First-principles data

Q: What does SCAN+rVV10 give for NbW2Re4 [I4mm]?
A: The formation enthalpy is 0.03 eV per atom.